{"formula": "LaCuSb₂", "sg": "No. 129", "case": "geometry optimized at the r²SCAN level", "xc": "r2SCAN+SOC + Boltzmann transport with a constant relaxation time", "remark": "the same calculation in r2SCAN missed its lab check on Hall coefficients for a constant mean free path; without dispersion, so weakly bound layers or chains may lie too far apart; the mean Hall coefficient's sign depends on the scattering that is assumed; so anisotropic that a polycrystal's value can lie far from the mean", "ordinary low-field Hall coefficient R_H for B ∥ a at 295 K (negative for electrons) [×10⁻¹⁰ m³/C]": -7.80, "ordinary weak-field Hall coefficient at 295 K with the field along the c axis (negative for electron-like carriers) [×10⁻¹⁰ m³/C]": 0.905, "ordinary Hall coefficient R_0 in the weak-field limit at 295 K, averaged over directions (negative for electron-like carriers) [×10⁻¹⁰ m³/C]": -4.90}
{"formula": "rs-AlN with 33.3 cation% Lu", "case": "zero pressure, one Al₃₂Lu₁₆N₄₈ SQS", "xc": "r2SCAN meta-GGA", "remark": "not checked against measurements", "unit-cell edge length a [Å]": 4.344}
{"formula": "In-Ga-Zn oxide (amorphous, 1:3:6 metal atomic ratio)", "case": "O atom (neighbours Ga at 1.84 Å (which has 4 O), Ga at 1.87 Å (4 O), In at 2.09 Å (5 O)), pristine, quenched model 2", "xc": "LAK ΔSCF on r2SCAN geometries", "remark": "not checked against measurements; a learned potential made the glass", "oxygen 1s core-level binding energy minus its mean value in the film without defects [eV]": 0.72}
{"formula": "oxygen interstitial impurity at the Σ75 asymmetric boundary in bcc tungsten ((3 4̄ 0)/(2 1̄1 10), 52.2° misorientation)", "case": "site 83 of 117, sorted from most to least stable with an ML potential, 0.66 solute atoms nm⁻²", "xc": "RPBE", "remark": "not checked against measurements", "impurity segregation energy from the most stable site in the tungsten bulk (negative if the impurity is bound) [eV]": -0.81}
{"formula": "an isolated pair of neutral He and Lu atoms", "case": "lowest electronic state found, relative to the separate atoms", "xc": "scalar-relativistic CCSD(T)", "remark": "not checked against measurements", "interatomic potential energy U(r) at r = 0.1 Å [eV]": 8862.4, "interatomic potential energy U(r) at r = 0.125 Å [eV]": 6075.0, "interatomic potential energy U(r) at r = 0.15 Å [eV]": 4362.5, "interatomic potential energy U(r) at r = 0.2 Å [eV]": 2430.6, "interatomic potential energy U(r) at r = 0.25 Å [eV]": 1466.9, "interatomic potential energy U(r) at r = 0.3 Å [eV]": 949.2}
{"formula": "OSiO/Mo₃Si(110) (Si-terminated)", "xc": "RPBE//rev-vdW-DF2", "remark": "the same calculation in rev-vdW-DF2 missed its lab check", "formation energy (gas-phase references: H₂O, SiH₄, H₂) [eV]": -1.67}
{"formula": "c-boron nitride", "case": "silicon-on-boron substitution, minimum-energy configuration at every charge state", "xc": "DD-r2SCAN", "remark": "not checked against measurements", "trace of the relaxation volume tensor for q = -1, E_F at the VBM [Å^3]": 10.3, "defect relaxation volume in charge state -1 at E_F = E_CBM [Å^3]": 9.7, "minimum dE_f/dε over defect orientations for biaxial tensile strain in the (001) plane, q = -1, E_F at the VBM [meV/%]": -418, "maximum dE_f/dε over defect orientations for biaxial tensile strain in the (001) plane, q = -1, E_F at the VBM [meV/%]": -411, "rate of change of the formation energy with uniaxial-stress tensile strain along [110], q = -1, Fermi energy at the valence band edge, lowest value over orientations [meV/%]": -283, "formation energy change per unit tensile strain under [110] uniaxial stress, highest value over orientations, q = -1, E_F at the valence band maximum [meV/%]": -132}
{"formula": "gas-phase reaction PCl2(hmds) → PCl2 + hmds", "case": "hmds: bis(trimethylsilyl)amido", "xc": "a collision-limit estimate on PBE0-D3(BJ)", "remark": "not checked against measurements", "upper limit of log10 k∞ (k∞ in s⁻¹) at 200 °C": -17.1, "upper limit of log10 k∞ (k∞ in s⁻¹) at 300 °C": -10.4, "upper limit of log10 k∞ (k∞ in s⁻¹) at 400 °C": -5.8}
{"formula": "Ta-doped β-Ga₂O₃ (C2/m, 8.33% of Ga sites substituted, 3.2×10²¹ cm⁻³)", "case": "ordered array of neutral impurities, 6 nearest-neighbor O, pure host's r2SCAN lattice, spin-orbit coupling neglected", "xc": "HSE06 on r2SCAN geometries", "remark": "not checked against measurements; one dopant per cell can't show mixed charge states; dopant states pin the Fermi level, so the carrier count is an estimate", "number of free electrons per dopant atom": 0.64}
{"formula": "gas-phase dissociation SbMe2(NHMe) → SbMe2 + NHMe", "xc": "PBE0-D3(BJ)//ωB97X-D3(BJ)", "remark": "not checked against measurements", "bond dissociation energy at 0 K [eV]": 2.38}
{"formula": "Pd(100) with one top-layer Pd atom replaced by P", "xc": "r2SCAN+rVV10 on rescaled rev-vdW-DF2 geometries", "remark": "the same calculation in rev-vdW-DF2 missed its lab check on pure metals", "ΔE_sub (P from PH₃(g) − 3/2 H₂(g), Pd to Pd(s)) [eV]": -2.10, "seg. energy (ref. like site at depth 3.9 Å, negative favors this site) [eV]": -0.89}
{"formula": "α-TeO2", "sg": "P41212", "case": "interstitial H", "xc": "DD-RSH-CAM", "remark": "the host's gap may be too wide; not checked against measurements", "E(+/-) - E_VBM [eV]": 3.35, "E_CBM - E(+/-) [eV]": 1.58}
{"formula": "clean C54 TiSi₂(001) surface", "case": "surface Ti atom (bonded to 8 Si, and to In of the adsorbate; 0.1 Å below the adsorbate-free surface's top heavy atom) beside reacted InMe3 (split into C2H6In (on Si and Ti) and CH3 (on Si)), adsorbed at an areal density of 0.64/nm²", "xc": "r2SCAN+rVV10", "remark": "the thin slab distorts; the surface is metastable, as it has a lower form; other products may be lower", "shortest Ti-Si bond distance [Å]": 2.50, "maximum Ti–Si bond length [Å]": 2.95, "d(Ti–In_ads) [Å]": 3.29}
{"formula": "Cu_Ga in free-standing monolayer GaS", "xc": "HSE06 hybrid DFT", "remark": "the defect holds the carrier little better than the perfect sheet does; a charge is only barely stable; such values missed their lab check", "E(2+/+) - E_VBM [eV]": -0.71, "E_CBM - E(2+/+) [eV]": 3.95, "CTL (+2/+1) w.r.t. vacuum [eV]": -7.49}
{"formula": "amorphous Si3N4 with 4.3 NH2 and 4.3 NH per nm²", "case": "reaction [CH3O3S]* + HfCl4 → Cl* + [CH3O3S]HfCl3 at a full inhibitor layer of methanesulfonic acid (bound by MeSO3H + NH2* → CH3SO3* + NH3; 3.4 per nm²), 1.16 nm² cell, gas at 10 Pa", "xc": "transition-state theory on optB88-vdW//r2SCAN+rVV10", "remark": "not checked against measurements; from a constrained structure, not a true saddle; its edge-sharing tetrahedra may be unusually reactive; one patch of a glass that a learned potential made; the slab has a lower form; with estimated vibrations", "lg(r_net / s⁻¹) per site, competing pathways excluded, T = 150 °C": -10.7, "lg(r_net / s⁻¹) per site, competing pathways excluded, T = 250 °C": -6.5, "lg(r_net / s⁻¹) per site, competing pathways excluded, T = 350 °C": -5.4}
{"formula": "a-In-Zn-O (In:Zn = 2:1) containing an O_i defect", "case": "peroxide site, distances for charge 0: r(In–O_a) = 2.11, 2.23 Å, r(Zn–O_b) = 1.97 Å, r(In–O_b) = 2.20 Å", "xc": "r2SCAN meta-GGA", "remark": "a learned potential made the glass; not checked against measurements, and a related check on crystals missed; the RPA puts such levels lower in energy; one site in one model", "E_CBM - E(0/2-) [eV]": 0.31}
{"formula": "amorphous InGaZnO₄ with a low mass density of 4.75 g cm⁻³", "case": "O atom (of a hydroxyl; neighbours Ga at 1.83 Å (which has 4 O), Zn at 2.01 Å (4 O); H at 0.975 Å; 0.97 Å from the defect) at interstitial H (charge -1; as a hydroxyl; nearest metals Ga at 2.3 Å, Zn at 2.4 Å, In at 2.6 Å, Zn at 2.9 Å and In at 3.0 Å)", "xc": "r2SCAN ΔSCF", "remark": "a learned potential made the glass; metals trap two of the electrons, and in HSE06 such forms are almost never as stable as charge +1; without the cell's charged background, about 0.2 eV higher per unit of positive charge", "oxygen 1s core-level binding energy minus its mean value in the film without defects [eV]": 1.33}
{"formula": "diamond cubic elemental silicon", "sg": "No. 227", "case": "interstitial nitrogen, defects of charge +1, ignoring scattering from mobile carriers", "xc": "HSE06 (partly with r2SCAN force constants) + T-matrix and Boltzmann transport", "remark": "the same calculation in r2SCAN missed its lab check on dopants that give free carriers; from a small supercell, whose images affect the defect strongly", "lattice thermal conductivity at 300 K for a defect concentration of 1 × 10¹⁷ cm⁻³ [W/mK]": 173, "phononic thermal conductivity at 300 K with 1 × 10¹⁸ defects per cubic centimeter [W/mK]": 169, "κ_lat(300 K) at a defect concentration of 1×10¹⁹ cm⁻³ [W/mK]": 142, "κ_ph (T = 300 K, N_def = 1 × 10²⁰ cm⁻³) [W/mK]": 78.6}
{"formula": "Mo(110) (clean surface)", "case": "MoO2Cl2 adsorbed on a full inhibitor layer of HCOOH (bound by HCOOH → CHO2* + ½ H2; 7.2 per nm²), slab cell with a surface area of 1.54 nm²", "xc": "optB88-vdW//r2SCAN+rVV10", "remark": "not checked against measurements; the adsorbed precursor is ionized, so this holds only at about one per cell", "adsorption energy for molecular (undissociated) adsorption, negative if favourable [eV]": -0.79}
{"formula": "amorphous SiO₂ functionalized with Si-CH₃ at 4.1 groups per nm²", "case": "etch step (*O)3Si(CH3) + HF(g) + HF(g) → (*O)2SiF(CH3) + *OH + HF(g) (HF breaking the Si-O back bond, with a second HF as the proton's relay), initial coordination shell of the reacting Si: 3 O at 1.62, 1.64 and 1.67 Å plus 1 C at 1.85 Å, scissile bond 1.62 Å, supercell area 1.45 nm²", "xc": "rev-vdW-DF2//r2SCAN+rVV10", "remark": "not checked against measurements; may include the release of crowding strain; one patch of a glass that a learned potential made; one site of one small amorphous model", "energy of the separated products relative to the separated reactants [eV]": -0.15, "energy of the adsorbed products relative to the separated reactants [eV]": -0.50}
{"formula": "gaseous Rh(CO)(N2)⁺", "case": "triplet, cation of: carbonyl(dinitrogen)rhodium", "xc": "r2SCAN-D4//ωB97X-D3(BJ)", "remark": "the singlet is spin-contaminated, so the true gap may differ much", "singlet energy relative to the triplet (without ZPE) [eV]": 0.26}
{"formula": "zinc-blende InP", "sg": "F-43m", "case": "interstitial F, charge -1, no free-carrier scattering, 1e20 defects/cm³", "xc": "HSE06 (partly with r2SCAN force constants) + T-matrix and Boltzmann transport", "remark": "the same calculation in r2SCAN missed its lab check on dopants that give free carriers; the defect's scattering is probably a little low", "relative decrease in lattice thermal conductivity κ_L at 300 K [%]": 45, "defect contribution to the thermal resistivity at 300 K [m K/kW]": 12}
{"formula": "In-Ga-Zn oxide (amorphous, 1:3:2 metal atomic ratio)", "case": "Ga atom (bonded to 4 O; 2.37 Å from the defect) at interstitial H (charge -1; as a hydroxyl; nearest metals Ga at 2.4 Å, Ga at 2.4 Å, In at 2.6 Å, In at 2.6 Å and Ga at 3.0 Å)", "xc": "r2SCAN meta-GGA", "remark": "not checked against measurements; a learned potential made the glass; it may ionize in a larger cell; metals trap two of the electrons, and in HSE06 such forms are almost never as stable as charge +1; without the cell's charged background, about 0.2 eV higher per unit of positive charge; with the core hole its sign may differ", "initial-state gallium 1s core-electron binding energy minus its mean value in the film without defects [eV]": 0.27, "ΔE_B(Ga 1s, initial state) with respect to the same site in the defect-free cell [eV]": 0.24}
{"formula": "gaseous ZrCl2(OH)", "case": "name: dichloro(hydroxo)zirconium", "xc": "binary-encounter-Bethe (BEB) theory on Hartree-Fock orbitals with an ωB97M-V threshold", "remark": "not checked against measurements; Hartree-Fock's electronic state may differ from DFT's", "k_ion (Maxwellian electrons, k_BT = 2 eV) [m³/s]": 4.3e-16, "k_ion (Maxwellian electrons, k_BT = 3 eV) [m³/s]": 2.9e-15, "k_ion (Maxwellian electrons, k_BT = 5 eV) [m³/s]": 1.7e-14, "k_ion (Maxwellian electrons, k_BT = 10 eV) [m³/s]": 8.7e-14}